DFT results

Compound  Space group  Theory  Energy of formation [eV per atom]
Cd₂Zn₂Se₃Te  R3m  LDA  -0.52